Simulation summary

| Formula | Space group | Case | Theory | Remark | Result |
|---|---|---|---|---|---|
| α-quartz SiO2 | P3221, trigonal | B_Si–N_O, charge -1, spin 1/2, about C1 symmetry, nucleus: O with 2 Si at 1.60 to 1.63 Å, 2.73 Å from the atom with the most spin, the lower in isotropic coupling's size of 2 such | DD-PBE0 on HSE06 geometries | - | Fermi contact hyperfine coupling a_iso of ¹⁷O -3.41 MHz; anisotropic part b of the ¹⁷O hyperfine interaction (A∥ = a_iso + 2b) -0.99 MHz; nuclear quadrupole coupling constant of ¹⁷O -5.62 MHz; spin density integrated over the atom's Voronoi cell 0.004 electrons |
| wurtzite ZnO | - | F_O–N_O, charge +1, spin 1/2, about Cs symmetry, nucleus: O with 4 Zn at 1.97 to 1.99 Å, 3.16 Å from the atom with the most spin, mean of 2 alike | HSE06 hybrid DFT | - | Fermi contact hyperfine coupling a_iso of ¹⁷O -12.5 MHz; anisotropic part b of the ¹⁷O hyperfine interaction (A∥ = a_iso + 2b) -8.32 MHz; nuclear quadrupole coupling constant of ¹⁷O -0.87 MHz; electric field gradient asymmetry parameter 0.04; spin density integrated over the atom's Voronoi cell 0.048 electrons; atomic s spin population ρs (PAW sphere) 0.002 electrons |
| monoclinic HfO2 | P21/c, monoclinic | Mn_Hf center, charge +1, spin 2, about C1 symmetry, nucleus: O with 3 Hf at 2.14 to 2.19 Å, 2.87 Å from the atom with the most spin | r2SCAN on HSE06 geometries | the ground state is unsure; in a test radical the isotropic part was over 25% off the all-electron value | Fermi contact hyperfine coupling a_iso of ¹⁷O -21.7 MHz; anisotropic part b of the ¹⁷O hyperfine interaction (A∥ = a_iso + 2b) -26.3 MHz |
| monoclinic ZrO2 | - | C_i center, charge +1, spin 1/2, about C1 symmetry, nucleus: O with 1 C at 1.40 Å and 3 Zr at 2.18 to 2.35 Å, 1.4 Å from the atom with the most spin | HSE06 hybrid DFT | this charge is never the stable one | Fermi contact hyperfine coupling a_iso of ¹⁷O -11.8 MHz; anisotropic part b of the ¹⁷O hyperfine interaction (A∥ = a_iso + 2b) -14.6 MHz; nuclear quadrupole coupling constant of ¹⁷O -6.65 MHz; electric field gradient asymmetry parameter 0.31; spin density integrated over the atom's Voronoi cell 0.088 electrons; atomic s spin population ρs (PAW sphere) 0.001 electrons |
| alpha-Al2O3 | R-3c | N on O's site next to a vacancy of O, charge +2, spin 1/2, about C1 symmetry, nucleus: O with 4 Al at 1.83 to 2.03 Å, 2.78 Å from the atom with the most spin | HSE06 hybrid DFT | - | Fermi contact hyperfine coupling a_iso of ¹⁷O -9.34 MHz; anisotropic part b of the ¹⁷O hyperfine interaction (A∥ = a_iso + 2b) -5.35 MHz; nuclear quadrupole coupling constant of ¹⁷O 2.24 MHz; electric field gradient asymmetry parameter 0.65; spin density integrated over the atom's Voronoi cell 0.030 electrons; atomic s spin population ρs (PAW sphere) 0.001 electrons |
| InGaZnO4 | P2/m, monoclinic | Mg_Zn–F_i, Ga and Zn ordered in rows, charge 0, spin 1/2, about C1 symmetry, nucleus: O with 1 Ga at 1.88 Å and 2 Zn at 1.97 to 2.02 Å, 2.27 Å from the atom with the most spin | PBEsol on HSE06 geometries | a lower, rearranged state exists | Fermi contact hyperfine coupling a_iso of ¹⁷O -54.2 MHz; anisotropic part b of the ¹⁷O hyperfine interaction (A∥ = a_iso + 2b) -51.1 MHz; nuclear quadrupole coupling constant of ¹⁷O -4.07 MHz; spin density integrated over the atom's Voronoi cell 0.322 electrons |
| HfSiO4 | I41/amd, tetragonal | N_O–H_i, charge -1, spin 1/2, about C1 symmetry, nucleus: O with 1 Si at 1.60 Å and 2 Hf at 2.18 to 2.22 Å, 2.18 Å from the atom with the most spin | PBEsol on HSE06 geometries | this charge is never the stable one; not a gapped ground state in this method | Fermi contact hyperfine coupling a_iso of ¹⁷O 5.20 MHz; anisotropic part b of the ¹⁷O hyperfine interaction (A∥ = a_iso + 2b) -0.85 MHz; spin density integrated over the atom's Voronoi cell 0.026 electrons |
| beta-Ga2O3 | - | Al_Ga–O_i, charge -1, spin 1/2, on the Ga site with 6 O at a mean 2.00 Å, about C1 symmetry, nucleus: O with 2 Ga at 1.99 to 2.00 Å and 2 O at 2.12 to 2.13 Å, part of the defect and with the most spin | PBEsol on HSE06 geometries | this charge is never the stable one | Fermi contact hyperfine coupling a_iso of ¹⁷O -27.4 MHz; anisotropic part b of the ¹⁷O hyperfine interaction (A∥ = a_iso + 2b) -97.9 MHz; nuclear quadrupole coupling constant of ¹⁷O -7.57 MHz; spin density integrated over the atom's Voronoi cell 0.593 electrons |
| HfZrO4 | Pc | interstitial H, polar orthorhombic phase, Hf and Zr in alternate (001) planes, charge 0, spin 1/2, about C1 symmetry, nucleus: O with 2 Hf at 2.12 to 2.27 Å and 2 Zr at 2.14 to 2.22 Å, 2.22 Å from the atom with the most spin | r2SCAN on HSE06 geometries | this charge is never the stable one; in a test radical the isotropic part was over 25% off the all-electron value | Fermi contact hyperfine coupling a_iso of ¹⁷O -16.0 MHz; anisotropic part b of the ¹⁷O hyperfine interaction (A∥ = a_iso + 2b) -6.40 MHz |
| rutile GeO2 | P42/mnm, tetragonal | V_Ge center, charge 0, spin 1, about Cs symmetry, nucleus: O with 2 Ge at 1.78 Å, 2.21 Å from the atom with the most spin, mean of 2 alike | HSE06 hybrid DFT | a lower, rearranged state exists; the state is in doubt; the ground state is unsure | Fermi contact hyperfine coupling a_iso of ¹⁷O -27.3 MHz; anisotropic part b of the ¹⁷O hyperfine interaction (A∥ = a_iso + 2b) -6.74 MHz; nuclear quadrupole coupling constant of ¹⁷O 6.85 MHz; electric field gradient asymmetry parameter 0.88; spin density integrated over the atom's Voronoi cell 0.084 electrons; atomic s spin population ρs (PAW sphere) 0.007 electrons |
| anatase TiO2 | I41/amd, tetragonal | Sn_Ti center, charge +1, spin 1/2, about C2v symmetry, nucleus: O with 3 Ti at 1.92 to 1.99 Å, 2.71 Å from the atom with the most spin, mean of 4 alike | r2SCAN on HSE06 geometries | in a test radical the isotropic part was over 25% off the all-electron value | Fermi contact hyperfine coupling a_iso of ¹⁷O -11.5 MHz; anisotropic part b of the ¹⁷O hyperfine interaction (A∥ = a_iso + 2b) -9.23 MHz |
| rutile SnO2 | P42/mnm | Fe on Sn's site, charge +1, spin 3/2, about D2h symmetry, nucleus: O with 1 Fe at 1.93 Å and 2 Sn at 2.12 Å, 1.93 Å from the atom with the most spin, mean of 2 alike | HSE06 hybrid DFT | the ground state is unsure | Fermi contact hyperfine coupling a_iso of ¹⁷O -5.63 MHz; anisotropic part b of the ¹⁷O hyperfine interaction (A∥ = a_iso + 2b) 6.00 MHz; spin density integrated over the atom's Voronoi cell -0.043 electrons; atomic s spin population ρs (PAW sphere) 0.001 electrons; PAW-sphere p spin population of the atom -0.045 electrons |
| hexagonal La2O3 | - | V_O center, charge -2, spin 1, on the O site with 4 La at a mean 2.39 Å, about C3v symmetry, nucleus: O with 4 La at 2.35 to 2.48 Å, 7.78 Å from the atom with the most spin | PBEsol on HSE06 geometries | - | Fermi contact hyperfine coupling a_iso of ¹⁷O 2.05 MHz; anisotropic part b of the ¹⁷O hyperfine interaction (A∥ = a_iso + 2b) 0.12 MHz; nuclear quadrupole coupling constant of ¹⁷O -0.61 MHz; spin density integrated over the atom's Voronoi cell -0.001 electrons |